DFT results

MnWO4 (P-1); r2SCAN; average DOS within approximately ±0.4 eV of the Fermi level: 0.176 states/eV per atom; maximum atom-resolved spin moment: 4.152 Bohr magnetons [measured: MnWO4 (P2/c): ordered moment = 4.42 μB (for Mn)]
L12 GaFe$_3$, Ca$_{Ga}$ center, sublattice concentration 1/8; BEEF-vdW; average DOS within approximately ±0.4 eV of the Fermi level: 0.658 states/eV per atom; spin polarisation of the electronic states near the Fermi level: -56.15 %; total spin moment per cell: 56.48 Bohr magnetons; maximum atom-resolved spin moment: 2.435 Bohr magnetons
tetragonal Cr$_2$B, Cl$_{B}$ center, 12.5% Cl doping; LDA; average DOS within approximately ±0.4 eV of the Fermi level: 0.834 states/eV per atom
Al$_4$Pd$_2$RuLa (R$\bar{3}$m, no. 166), Va$_{La}^{0}$ center, calculated in a cell of 32 atoms; rMS-RPBEl; average DOS within approximately ±0.4 eV of the Fermi level: 0.384 states/eV per atom